DFT results

At the HSE06 on r2SCAN geometries level, Mn_In at the P core of the perfect 60° dislocation in InP in #216 (Burgers vector 1/2⟨110⟩, line along ⟨110⟩, glide plane (111), core structure: glide set, with a 5/7 ring and a single period, one defect per 16.7 Å of line) (remark: the same calculation in r2SCAN missed its lab check in Si; the core shifts or is rebuilt, so it depends on the defects' spacing) shows a binding energy to the dislocation (positive if they attract, charge 0) of 1.01 eV.

At the HSE06 ΔSCF on r2SCAN geometries level, the Ti_La defect in hexagonal La2O3 (charge -1, atom: O with 1 Ti at 1.99 Å and 5 La at 2.67 to 3.13 Å, 2.0 Å from the defect) (remark: such values missed their lab check; the ground state's spin is unsure) shows a core-level O 1s binding-energy shift (relative to the same site in the perfect crystal) of 0.36 eV and a core-level O 1s binding-energy shift (relative to the mean over O's sites in the perfect crystal) of 0.09 eV.

According to r2SCAN-D4//ωB97X-D3(BJ), the gas-phase ligand exchange Cu(P(CH3)3)(acac) + Zn(C2H5)2 → Cu(P(CH3)3)(C2H5) + Zn(C2H5)(acac) (acac: acetylacetonate) (remark: not checked against measurements; the saddle lies below the separated products; a lower saddle may exist) has an activation enthalpy at 298 K (from separated reactants, singlet path) of -24.7 kJ/mol.

According to HISS, F_O in a-In2O3 (O site, first-shell In at 2.10, 2.18, 2.21 and 2.22 Å in the undefected cell) (remark: a learned potential made the glass; not checked against measurements; one site in one model; one of its charges may have a lower form; includes a lasting rearrangement of the glass) has a transition level below conduction band (+1/-1) of -1.01 eV.

According to HSE06 ΔSCF on r2SCAN+rVV10 geometries, a surface Hf atom (bonded to 4 O and 2 F, and to Cl of the adsorbate; 0.9 Å below the adsorbate-free surface's top heavy atom) beside reacted SiCl4 (split into Cl3Si (on Hf and O) and Cl (on Hf)) on fluorinated m-HfO2(001) with 7.6 bridging F/nm² (surface coverage 0.95 nm⁻²) (remark: its lab check passed, but had no case like this; one of several forms of this termination; the surface is metastable, as it has a lower form; its calibration, in a metal, may not carry over; other products may be lower; less sure for a transition metal in a compound) has a core-level Hf 4f7/2 binding energy (from the vacuum level of the adsorbate-free surface, calibrated to one measured line) of 23.25 eV.

According to PBE0-D3(BJ)/SMD//B3LYP-D4, aqueous-phase silicon–nitrogen bond scission by two HF in silicon nitride modeled as the Si(NH2)(OH)2-NHSiH3 cluster (explicit solvation by 3 extra waters, 1 molar etchant in preassociated form, associative channel) (remark: this method missed its lab check; probably overstates the barrier, as another protonated group would leave first; ωB97M-V's Si-N barriers are far below those from measured etch rates) has a Gibbs energy barrier at 25 °C (largest rise from the reactants or any minimum reached first) of 28.3 kJ/mol and a log10 of the Eyring rate per bond in s⁻¹ (25 °C, 1 mol/L of preassociated etchant) of 7.8.

At the ωB97X-D3(BJ) level, the reactant complex of the gas-phase ligand exchange SiH(N(CH3)2)3 + AlCl3 → SiHCl(N(CH3)2)2 + Al(N(CH3)2)Cl2 (multiplicity = 1) shows a Si-N distance (bond that the reaction breaks) of 1.85 Å, a Si-N Mayer bond order (bond that the reaction breaks) of 0.78, a Al-Cl distance (bond that the reaction breaks) of 2.12 Å, a Al-Cl Mayer bond order (bond that the reaction breaks) of 1.08, a Si-Cl distance (bond that the reaction forms) of 3.70 Å and a Si-Cl Mayer bond order (bond that the reaction forms) of 0.05.

At the HISS level, a Si_i-Bi_Si pair in diamond cubic Si in #227 (net magnetization 1 μB (q = 0), 0 μB (q = -1)) (remark: it has rearranged away from the named sites; this method missed its lab check) shows a transition level above valence band (0/-1) of 1.16 eV and a transition level below conduction band (0/-1) of 0.26 eV.

At the LAK with a full core hole on r2SCAN geometries level, an O atom (neighbours Ga at 2.01 Å (which has 5 O), In at 2.04 Å (5 O), Ga at 2.08 Å (5 O), Ga at 2.18 Å (5 O)) in a-InGaZnO (In:Ga:Zn = 2:3:1) (pristine, quenched model 1, 1 eV broadening, energies calibrated against the measured ZnO peak) (remark: such values missed their lab check; a learned potential made the glass) shows an onset of the O K-edge absorption (where the cross-section reaches 0.25 Mb) of 531.98 eV, a centroid of the O K-edge absorption (over 528 to 548 eV) of 538.66 eV, a peak energy of the O K-edge absorption (1st of 4 peaks) of 534.1 eV, a peak energy of the O K-edge absorption (2nd of 4 peaks) of 536.7 eV, a peak energy of the O K-edge absorption (3rd of 4 peaks) of 538.7 eV and a peak energy of the O K-edge absorption (4th of 4 peaks) of 542.8 eV.

At the transition-state theory on r2SCAN+rVV10 level, the etch step (*Ge)GeH3 + *Ge-H → *Ge + *Ge + GeH4(g) (GeH4 leaving, with a neighbour's H; once the site has reacted with 2 H2) on Si0.5Ge0.5(100)-(2×1), with one H on each dimer atom (1.22 nm² cell) (remark: this method missed its lab check on barriers; one random arrangement of the alloy) shows a log10 of the rate constant of crossing the barrier in s⁻¹ (25 °C) of -13.4, a log10 of the rate constant of crossing the barrier in s⁻¹ (250 °C) of -1.7 and a log10 of the rate constant of crossing the barrier in s⁻¹ (600 °C) of 4.5.

According to rev-vdW-DF2, F absorbed interstitially beneath the Si-terminated (021) surface of C49 TiSi2 (axes a < c < b, 1.2 F atoms/nm², most stable site up to 2.37 Å deep) (remark: this method missed its lab check on pure metals; the real surface would probably be partly covered by its own adatoms; a host atom moved far off its site; metastable, as a structure with a displaced host atom lies lower) has an absorption energy (F taken from gaseous HF minus ½ H2, negative if exothermic) of 1.61 eV and an energy relative to F on the surface of 2.90 eV.

According to r2SCAN meta-GGA, an O atom (bonded to 1 In and 2 Ga; 3.91 Å from the defect) at interstitial H (charge +1; as a hydroxyl; nearest metals Ga at 2.3 Å, Ga at 2.6 Å, Ga at 2.8 Å, Ga at 2.8 Å and Ga at 2.8 Å) in amorphous In-Ga mixed oxide with a molar In-to-Ga ratio of 1:5 (remark: such values missed their lab check; a learned potential made the glass) has a quadrupole coupling C_Q of ¹⁷O of 6.85 MHz and a field-gradient asymmetry η of 0.54.

According to PBEsol (partly with r2SCAN force constants) + T-matrix, the S_O defect in rutile SnO2 (zero net charge) (remark: not checked against measurements) has a lowest resonant phonon-scattering frequency (sharp or broad, from the scattering phase shifts) of 2.8 THz.

At the DFT (PBEsol) level, a rutile cell of 16 TiO2 formula units in which 2 La and 1 W occupy Ti sites (lowest-energy configuration in the search, zero-stress geometry, symmetry P1, a ≤ b along the parent rutile axes) (remark: not checked against measurements; the rutile cell is partly reconstructed; the rutile cell can't hold a distortion that may lower it; undoped rutile TiO2 comes out much too soft; includes local shifts around the defects) shows a mean polar displacement of Ti along a of 0.142 Å, a mean polar displacement of Ti along b of 0.133 Å and a mean polar displacement of Ti along c of 0.149 Å.

At the rev-vdW-DF2 level, CpHf(NMe2)3 adsorbed on clean Pd(111) (intact molecule, surface coverage 0.95 nm^-2) (remark: the same calculation in r2SCAN+rVV10 missed its lab check) shows an adsorption energy (negative if bound) of -2.34 eV.

According to HSE06 hybrid DFT, the W_Ge defect in rutile GeO2 in #136 (charge +1, spin 1/2, about D2h symmetry, nucleus: Ge with 6 O at 1.85 to 1.92 Å, 2.95 Å from the atom with the most spin, mean of 2 alike) (remark: the isotropic part lacks core polarization) has a principal ⁷³Ge hyperfine value (smallest in size) of -62.0 MHz, a principal ⁷³Ge hyperfine value (middle in size) of -62.5 MHz and a principal ⁷³Ge hyperfine value (largest in size) of -65.1 MHz.